First-principles data

Within r2SCAN+U+rVV10, NiS2O6F2 (P-3) is found to have a max. phonon frequency of 1349 1/cm, a maximum ω_LO(Γ) of 1349 1/cm, an average phonon frequency of 505 1/cm, a Debye temperature θ_D from the average phonon frequency of 969 K, a maximum phonon gap width Δω_max of 224 1/cm and a phonon zero-point energy E_ZP of 93.9 meV atom⁻¹.
NiPt (I41/amd) was studied in DFT (PBEsol), where its room-temperature resistivity equals 6 micro-ohm cm.
Within r2SCAN+U, LaMoO4 (C2/c) is found to have a La rms displacement from equilibrium along a, ⟨u_a²⟩^(1/2), at 298 K of 0.074 Å, a √⟨u_b²⟩ of La at 298 K of 0.070 Å, a La c-axis RMS displacement at 298 K of 0.077 Å, a Mo rms displacement from equilibrium along a, ⟨u_a²⟩^(1/2), at 298 K of 0.070 Å, a √⟨u_b²⟩ of Mo at 298 K of 0.069 Å and a Mo c-axis RMS displacement at 298 K of 0.061 Å.
Sr8PtSi2O14 (C2) was studied in r2SCAN meta-GGA, where its powder SHG coefficient equals 0.70 pm/V, its max. d_SHG (all polarizations parallel) equals 1.55 pm/V and its Miller coefficient equals 0.045 pm/V.